Q: What does RPBE give for the (101) surface of PtS [P42/mmc] (9.2 Å film)?
A: The calculated band gap is 0.4 eV.
Experimentally, bulk PtS (tetragonal, B17, P42/mmc) has an optical gap of 0.8 eV (polycrystal).

Q: What does r2SCAN meta-GGA give for a neutral C-on-Si antisite defect in silicon carbide (SiC) [Imm2, #44] (Si-rich chemical potentials, 32 atoms per supercell, biaxial ε∥ = +2.25% in (110)) (remark: doubtful: it includes the strain energy of another functional's geometry)?
A: The formation energy is 5.0 eV.

Q: What does rVV10 give for a sheet of GeSb2Se2Te2 [Cm] (1 layer) (remark: doubtful)?
A: The ionization potential is 5.9 eV.

Q: What does LAK give for WTiO4 [Pc, #7]?
A: The calculated band gap is 0.0 eV.

Q: What does GGA-PBEsol give for Al3Ga3AsP5 [Cm, #8]?
A: The volume is 21 Å³ per atom.

Q: What does PET-OMAD-S (machine-learned potential) give for a neutral Si-on-Ge antisite defect (site 1 of 6) in Ge3Si4 [P1, #1] (supercell size: 28 atoms, chemical potential limit: Si-rich)?
A: The formation energy is 0.0 eV.

Task: estimate the rVV10 result for Cu substituting for Sn in alpha-SnO [P4/nmm] (1 in 16).
Answer: density of states within about 0.4 eV of the Fermi level 0.099 states/eV per atom, spin polarisation near the Fermi level -40.58 %, net spin moment of the cell 0.963 μB and largest spin moment on one atom 0.541 μB

Task: estimate the optB86b-vdW result for a neutral vacancy on the Ni sublattice (6-fold site) in polydymite (trinickel tetrasulfide) (calculated in a cell of 28 atoms).
Answer: density of states within about 0.4 eV of the Fermi level 0.588 states/eV per atom

Task: estimate the HSE06@PBE result for a neutral O interstitial defect in GeSi2N4 [I-42d, #122] (calculated in a cell of 28 atoms).
Answer: calculated widest gap near the Fermi level 4.243 eV and calculated gap between filled and empty levels 4.243 eV

Q: What does GGA-PBE give for substitutional Au in hexagonal close-packed platinum (1/36 substitution)?
A: The substitution energy is 0.3 eV.

Q: What does HSEsol give for neutral interstitial C in carbon (C) [Fmmm, #69] (calculated in a cell of 24 atoms) (remark: doubtful)?
A: The net spin moment of the cell is 1.926 μB.

Task: estimate the r²SCAN+D3(BJ) result for In-site Mg (next to 3 P and 1 Sb) in In4P2AsSb [R3m, #160] (1/16 substitution) (remark: doubtful: it includes the strain energy of another functional's geometry).
Answer: substitution energy -0.5 eV

Q: What does GGA-PBE give for a neutral Ge vacancy (next to 2 Ge and 2 Si) in Ge3Si [P-4m2] (32-atom cell) (remark: doubtful)?
A: The net spin moment of the cell is 0.369 μB and the largest spin moment on one atom is 0.043 μB.

Q: What does MACE-MPA-0 (machine-learned potential) give for a neutral Pt-on-Ni antisite defect (site 2 of 2) in Al3CuNiPt [I4/mmm, #139] (pure-element reservoirs, 24-atom supercell)?
A: The formation energy is -0.5 eV.

Task: estimate the GGA-PBE result for a neutral Si-on-Ti antisite in C54 TiSi2 [Fddd] (36-atom cell, Si-rich).
Answer: formation energy 2.6 eV

Task: estimate the PBE+D3(BJ) result for N-site C (site 3 of 4) in Ge2SiN4 [P21/m, #11] (1/16 substitution) (remark: doubtful: it includes the strain energy of another functional's geometry).
Answer: substitution energy 3.0 eV

Task: estimate the r2SCAN meta-GGA result for a neutral P vacancy in Al3PAs2 [P3m1] (24-atom cell) (remark: doubtful: the moment doesn't fit the electron count, so bands are partly filled on this k-mesh).
Answer: net spin moment of the cell 0.778 μB and largest spin moment on one atom 0.056 μB

Task: estimate the GGA-PBE result for the (010) facet of SnGeO4 [P21212, #18] (5.1-Å-thick slab).
Answer: electron affinity 6.6 eV

Task: estimate the PET-OMAD-S (machine-learned potential) result for SnPbSSe [P3m1, #156].
Answer: elastic constant C44 30.46 GPa, Poisson's ratio (Hill average) 0.234, longitudinal speed of sound in a polycrystal 2.872 km/s, transverse speed of sound in a polycrystal 1.692 km/s and elastic Debye temperature 187.1 K

Q: What does r2SCAN meta-GGA give for Pd5Ti3 [P4/mmm, #123]?
A: The density of states within about 0.4 eV of the Fermi level is 0.710 states/eV per atom.

Task: estimate the GGA-PBEsol result for In2Co4ZrHfSc2 [Amm2, #38] (remark: doubtful: it includes the strain energy of another functional's geometry).
Answer: formation energy -0.3 eV per atom

Q: What does PET-OMAD-S+D3(BJ) (machine-learned potential) give for a freestanding sheet of ZnMgCl4 [C2/m, #12] (number of layers: 1)?
A: The cleavage energy is 0.3 J/m².

Task: estimate the PBE+D3(BJ) result for a freestanding sheet of VSSe [P3m1, #156] (4-layer slab).
Answer: mean distance to the nearest neighbour 2.382 Å, height between the outermost atoms 20.48 Å and mean spacing of the layers 5.805 Å

Task: estimate the MACE-MPA-0+D3(BJ) (machine-learned potential) result for the (001) facet of Al2Sc3N5 [Immm, #71] (15.2-Å-thick slab).
Answer: surface energy 3.1 J/m²

Task: estimate the GGA-PBEsol result for the (11-20) facet of Zn2CdMgS4 [P3m1, #156] (3.9-Å-thick slab).
Answer: surface energy 0.4 J/m²

Task: estimate the GGA-PBE result for the (11-20) facet of In2PAs [P3m1, #156] (6.3-Å-thick slab) (remark: doubtful: it includes the strain energy of another functional's geometry).
Answer: surface energy 0.5 J/m²

Q: What does MACE-MPA-0+D3(BJ) (machine-learned potential) give for GeCr2SiTe6 [R3]?
A: The formation energy is -0.2 eV per atom.

Q: What does DFT-LDA give for Cd3Ga2SnO8 [Cm]?
A: The lattice constant a is 18.00 Å, the lattice constant b is 3.316 Å, the lattice constant c is 5.892 Å and the β of the conventional cell is 97.10 °.

Q: What does GGA-PBEsol give for Ge2Si5 [R3m, #160]?
A: The lattice constant a is 3.893 Å and the lattice constant c is 66.74 Å.

Q: What does SevenNet-0 (machine-learned potential) give for the (100) surface of HfCoNiSi2 [I-4m2] (5.5 Å film)?
A: The surface energy is 2.0 J/m².

Task: estimate the GGA-PBEsol result for GaB2Al3As6 [P31m] (remark: doubtful).
Answer: mean electron effective mass 0.11 electron masses

Task: estimate the GGA-PBEsol result for the (010) surface of alpha-PbO2-type GeO2 [Pbcn] (10.8 Å film).
Answer: electron affinity 6.5 eV